At the r²SCAN+rVV10 level, the band of the antisymmetric C-H stretch of CH2 bonded to C and Ir (one mode per cell) at the reacting site after the step ZnEt* → Zn* + Et* (earlier: ZnEt2 dissociates at its bond to Et) on bare Ir(111) surface (supercell cross-section 1.0 nm²) (remark: noisy force constants; the product may have lower forms) shows a Cartesian interatomic force constant along the bond of 29.3 eV/Å².